When the gas-phase dissociation Ge(allyl)Cl3 → GeCl3 + allyl is calculated with ωB97M-V//ωB97X-D3(BJ) (remark: not checked against measurements), the bond dissociation energy (BDE) at 0 K is 2.66 eV.
We ran DFT-PBEsol on Hf0.5Zr0.5O2 in the polar orthorhombic Pca2_1 phase (+3% biaxial strain relative to the polar phase's (001) plane, lowest-energy orientation for this phase, one Hf16Zr16O64 SQS cell) (remark: not checked against measurements) and found that its energy relative to the polar orthorhombic Pca2_1 film is -19.4 meV per formula unit.
We ran r2SCAN+rVV10 on a free-standing (011) film of 8 cation layers cut from monoclinic (P21/c) Hf0.5Zr0.5O2 (Hf and Zr in alternate planes, at +1.5% biaxial strain, bare) (remark: this method missed its lab check) and found that its (d_7,8 − d_bulk)/d_bulk for cation planes numbered from the face with higher E_vac is -20.3 %.
We ran HSE06 on r2SCAN geometries on an O atom (neighbours Zn at 1.95 Å (which has 4 O), Ga at 2.14 Å (5 O), In at 2.19 Å (6 O), In at 2.24 Å (6 O); H at 2.24 Å; 2.24 Å from the defect) at interstitial H (charge 0; as H on metal; nearest metals Zn at 1.7 Å, In at 2.6 Å, In at 2.7 Å, Zn at 3.0 Å and Ga at 3.0 Å) in amorphous In-Ga-Zn oxide (In:Ga:Zn = 3:1:2) (remark: a learned potential made the glass; the structure isn't a minimum in HSE06; this form is never the stable one in HSE06) and found that its s-orbital spin population in the atom's PAW sphere is 0.005 electrons and its spin-up minus spin-down p occupancy of the atom's PAW sphere is 0.083 electrons.
We ran DFT-HSE06 on wurtzite AlN in which Zn replaces 6.25% of the cations and 2.08% of the N sites are left vacant for charge compensation (stress-free, Al45Zn3N47 SQS supercell, one configuration) (remark: not checked against measurements) and found that its lattice constant a is 3.124 Å and its lattice constant c is 4.991 Å.
We ran RPBE on rescaled r2SCAN geometries on a freestanding 1.18 nm thick membrane with (111) surface orientation, made of ScAl3 (Pm-3m, No. 221) (5 atomic planes, ordered array of 3.5 N adatoms per nm² on the upper surface, at 300 K, current flow in the [1-21] direction) (remark: not checked against measurements) and found that its ballistic conductance per unit width is 4.55 G₀/nm, its Sharvin conductance per unit area is 0.295 ×10¹⁵ S/m², its conductance per unit cross section relative to bulk in the ballistic limit is 0.531, its electrical conductivity normalized to the bulk value for the same constant relaxation time is 0.247 and its ballistic conductance relative to the clean film along the same crystal direction is 0.865.
We ran r2SCAN ΔSCF on r2SCAN+rVV10 geometries on a C atom (in C5H9O2; bonded to H and 2 C) of reacted acetylacetone (enol) (turned into C5H9O2 (with H from the slab, on Si)) on Si(111), with one H on each top Si atom (coverage 0.87 per nm²) (remark: other products may be lower) and found that its C 1s binding energy (referenced to the vacuum level of the adsorbate-free surface, calibrated to one measured line) is 288.52 eV.
When a carbon monovacancy in 3C-SiC (3C polytype, charge +1, spin 1/2, about Cs symmetry, nucleus: Si with 3 C at 1.86 to 1.90 Å, 3.22 Å from the atom with the most spin, mean of 2 alike) is calculated with DFT-HSE06, the spin density integrated over the atom's Voronoi cell is 0.154 electrons, the s-orbital spin population in the atom's PAW sphere is 0.013 electrons, the site-projected net spin of p character (PAW sphere) is 0.047 electrons and the N_d↑ − N_d↓ in the atom's PAW sphere is 0.007 electrons.
We ran LAK with a full core hole on r2SCAN geometries on an O atom (neighbours Ga at 1.82 Å (which has 4 O), Zn at 1.88 Å (4 O), In at 2.21 Å (6 O)) in amorphous In-Ga-Zn oxide (In:Ga:Zn = 1:1:4) (defect-free, quenched sample 2, 1 eV broadening, energy scale calibrated to ZnO's measured peak) (remark: such values missed their lab check; a learned potential made the glass) and found that its X-ray absorption onset E_onset at the O K edge (0.25 Mb criterion) is 532.24 eV, its absorption-weighted mean photon energy ⟨E⟩ at the O K edge from 528 to 548 eV is 538.27 eV, its photon energy of the 1st of 2 absorption maxima at the oxygen K edge is 534.5 eV and its absorption peak position E_peak at the O K edge (peak 2 of 2) is 544.1 eV.
We ran scalar-relativistic ωB97M-V on a single gas-phase pair of neutral As and Kr atoms (state: lowest found, energy reference: free atoms) (remark: not checked against measurements) and found that its interaction energy ΔE_int at 1.3 Å is 46.69 eV, its interaction energy ΔE_int at 1.4 Å is 31.83 eV, its interaction energy ΔE_int at 1.5 Å is 21.77 eV, its interaction energy ΔE_int at 1.6 Å is 14.98 eV, its interaction energy ΔE_int at 1.8 Å is 7.319 eV and its interaction energy ΔE_int at 2 Å is 3.864 eV.
We ran PBE0-D3(BJ) on the gas-phase reaction TeHEt → TeH2 + C2H4 (remark: not checked against measurements) and found that its enthalpy of activation, ΔH‡, at T = 298 K for one step is 206.2 kJ/mol and its single-step entropy of the transition state relative to the reactants at 298 K and 1 bar is 26 J/(mol K).
We ran PBE0-D3(BJ) on gaseous IrO3 and found that its shortest Ir-O coordination bond length, central Ir to ligand O is 1.675 Å, its longest Ir–O coordination bond length at the Ir centre is 1.708 Å, its IAO atomic charge at the Ir center is 1.61 e and its net Bader charge on the Ir center is 1.89 e.
We ran HSE06 on r2SCAN geometries on a Zn atom (bonded to 4 O at 1.92 to 2.16 Å) in low-density amorphous InGaZnO4 (5.24 g/cm³) (pristine structure from quench run 8) (remark: such values missed their lab check; a learned potential made the glass; the sign means little, as η is near 1) and found that its zinc-67 quadrupolar coupling C_Q is -20.4 MHz.
When a freestanding 4.95 nm thick membrane with (111) surface orientation, made of Cu (Fm-3m, No. 225) (24-monolayer film, J ∥ [10-1], 300 K) is calculated with RPBE on rescaled r2SCAN geometries (remark: not checked against measurements), the ballistic conductance per unit width at E − E_F = -0.2 eV is 71.1 G₀/nm, the ballistic conductance per unit width at E − E_F = -0.1 eV is 71.5 G₀/nm, the ballistic conductance per unit width at E − E_F = +0.1 eV is 72.7 G₀/nm and the ballistic conductance per unit width at E − E_F = +0.2 eV is 72.8 G₀/nm.
When the reaction O-H* + AlMe2(OiPr) → O-AlMe2* + iPrOH (AlMe2(OiPr) = isopropoxodimethylaluminium) on amorphous SiO2 with 4.1 OH per nm² (1.45 nm² cell, gas at 10 Pa) is calculated with transition-state theory on ωB97M-V//r2SCAN+rVV10 (remark: r2SCAN+rVV10 missed its lab check on sticking probabilities; an upper limit; no saddle was found; one patch of a glass that a learned potential made; the slab has a lower form), the log10 of the reaction probability at 250 °C is 0.0.
When BF3 on Si0.5Ge0.5(100)-(2×1):H, one H on every dimer atom (associative (non-dissociative) adsorption at 0.82 nm⁻²) is calculated with r2SCAN+rVV10 (remark: one random arrangement of the alloy), the E_def(surface) is 0.00 eV, the adsorbate distortion energy is 0.01 eV, the interaction energy between the deformed adsorbate and the deformed surface is -0.24 eV, the nonlocal vdW term of the adsorption energy is -0.14 eV, the ΔZPE_ads is 0.01 eV and the top harmonic vibrational wavenumber of the adsorbate is 1453 cm^-1.
When Ti3O (P-31c, No. 163) (r2SCAN lattice parameters and atomic positions) is calculated with HSE06 + Boltzmann transport with a constant relaxation time (remark: the same calculation in r2SCAN missed its lab check on Hall coefficients for a constant mean free path; the mean Hall coefficient's sign depends on the scattering that is assumed; so anisotropic that a polycrystal's value can lie far from the mean), the normal Hall coefficient at 295 K (low field along a, negative for n-type conduction) is -9.56 ×10⁻¹⁰ m³/C, the R_H (ordinary, B → 0, B ∥ c, T = 295 K, negative if electron-like) is 12.0 ×10⁻¹⁰ m³/C and the ordinary ⟨R_H⟩ (295 K, B → 0, orientation average) is -2.37 ×10⁻¹⁰ m³/C.
We ran RPBE at r2SCAN's lattice on an interstitial hydrogen atom in hafnon (HfSiO4) (charge -1, C2h symmetry, local vibrational mode: the highest of 2) (remark: rough, as the stretch pulls hard on its neighbours) and found that its harmonic wavenumber is 2189 cm^-1.
We ran DFT-r2SCAN on an O atom (of a hydroxyl; neighbours Ga at 1.88 Å (which has 4 O), In at 2.15 Å (4 O); H at 0.966 Å; 0.97 Å from the defect) at interstitial H (charge -1; as a hydroxyl; nearest metals Ga at 2.4 Å, In at 2.6 Å, Zn at 2.9 Å, Ga at 3.1 Å and Ga at 3.3 Å) in amorphous mixed oxide of indium, gallium and zinc in the atomic proportions 1:1:2 (remark: such values missed their lab check; a learned potential made the glass; metals trap two of the electrons, and in HSE06 such forms are almost never as stable as charge +1; includes a lasting rearrangement of the glass) and found that its ¹⁷O C_Q is -7.00 MHz and its asymmetry parameter of the nuclear quadrupole interaction is 0.75.
We ran r2SCAN-D4//ωB97X-D3(BJ) on the gas-phase EI fragmentation InHFCl + e⁻ → [InHCl]⁺ + F + 2e⁻ (remark: not checked against measurements) and found that its reaction threshold energy from thermochemistry at 0 K is 12.23 eV.
When hafnium-doped wurtzite Al0.67Sc0.33N (6.25% of the cation sites) with 2.08% compensating cation vacancies (stress-free, Al28Sc16Hf3N48 SQS supercell, one configuration) is calculated with DFT-r2SCAN (remark: not checked against measurements), the lattice constant a is 3.312 Å and the lattice constant c is 4.970 Å.
We ran HISS on a regular O atom near the interface of amorphous Al2O3 on β-Ga2O3(-201) (5.4 Å into the amorphous Al2O3 from interface 2, total charge +1, reaction: O-H → H on another O, sought towards the channel's middle) (remark: one path at one site in one model; the products have a lower arrangement; not checked against measurements) and found that its energy of the transition state relative to the final state is 0.19 eV.
We ran r2SCAN + Boltzmann transport on Ir2YSi2 (I4/mmm, No. 139) (remark: this method missed its lab check) and found that its phonon-limited electrical resistivity along a at 673 K is 53.5 μΩ-cm, its ρ_c(673 K), phonon-limited is 24.3 μΩ-cm and its orientationally averaged phonon-limited resistivity at 673 K is 38.2 μΩ-cm.
We ran HISS on Si on N's site next to a vacancy of N in beta-Si3N4 (P63/m) (on the N site with 3 Si neighbours at a mean 1.73 Å and the N site with 3 Si neighbours at a mean 1.74 Å, net spin 1 μB at charge +1 and 0 μB at charge 0, in a metastable form at charge +1) (remark: such values missed their lab check) and found that its emission FWHM at 0 K for electron capture in charge state +1 is 0.63 eV and its FWHM at 0 K of the luminescence from hole capture by a centre of charge 0 is 0.55 eV.